DFT results

compound	system	theory	remark	ΔE_TS relative to a lone neutral passivated DB and H2O gas [eV]
near-interface As dangling bond back-bonded to one Al, one Ga and one In in Al2O3/As-terminated In0.5Ga0.5As(001)	1.0 Å into the In0.5Ga0.5As from interface 2, the lower As-terminated (001) face of In0.5Ga0.5As against Al2O3, total charge 0, reaction: As-H + H2O → As-OH + H2	HISS	one path at one site in one model; an end point may not be fully relaxed; more than one step, with one saddle converged; not checked against measurements	1.23